Q: What does AM05 give for AlAg2F5 (Immm)?
A: The mean electron mass is 0.53 electron masses.

Q: What does r2SCAN meta-GGA give for Sb substituting for S in RhSnS (P-1) (1 in 12)?
A: The substitution energy is 1.2 eV.

Task: estimate the DFT (PBEsol) result for a (100) slab of Al3Ag7 (P-1) (7.8 Å film).
Answer: work function 4.4 eV

Q: What does DFT (PBEsol) give for Se substituting for O in CaMn3V4O12 (Im-3) (1 in 24)?
A: The substitution energy is 5.6 eV.

Q: What does PET-OMat-S (machine-learned potential) give for the (100) surface of CoGe2 (C2/m) (10.8 Å film)?
A: The surface energy is 1.0 J/m².

Q: What does DFT (PBEsol) give for a (0001) slab of SnMgP (R-3m) (9.1 Å film)?
A: The ionization potential is 3.3 eV.

Task: estimate the r2SCAN meta-GGA result for Bi2ScSbSe6 (Cm).
Answer: mean electron mass 0.29 electron masses

Task: estimate the r2SCAN meta-GGA result for Y_Nb (site 1 of 2) in Nb2HfSi2C5 (Cm) (1 in 6).
Answer: density of states within about 0.4 eV of the Fermi level 0.315 states/eV per atom

Task: estimate the vdW-DF-C09 result for Pd6PtCr (P4/mmm).
Answer: density of states within about 0.4 eV of the Fermi level 1.413 states/eV per atom, spin polarisation near the Fermi level 30.21 % and largest spin moment on one atom 2.849 μB

Q: What does rVV10 give for a 2D slab of ordered LaSe0.5S0.5Te2 (Amm2) (1 layer)?
A: The energy of formation is -1.2 eV per atom.

Task: estimate the DFT (PBEsol) result for Pd5Mo (P-62m) (remark: without LO-TO splitting).
Answer: top optical phonon 233 cm⁻¹

Q: What does SevenNet-l3i5 (machine-learned potential) give for IGZO (Cm)?
A: The volume is 12 Å³ per atom.

Q: What does r2SCAN+rVV10 give for a (010) slab of Ga2NP (Cm) (3.5 Å film)?
A: The ionization potential is 5.9 eV.

Q: What does DFT-LDA give for a (001) slab of tetragonal rutile vanadium dioxide (4.2 Å film)?
A: The net moment is 0.1 μB per atom.

Task: estimate the r2SCAN+D3(BJ)-ATM+SOC result for Mg_Ag (next to 10 Ag and 2 Pd) in Ag7Pd2 (P-31m) (1 in 21) (remark: doubtful).
Answer: density of states within about 0.4 eV of the Fermi level 0.364 states/eV per atom

Q: What does SOGGA give for the (110) surface of La4Pd2Sn5 (C2/m) (12.9 Å film)?
A: The work function is 3.8 eV.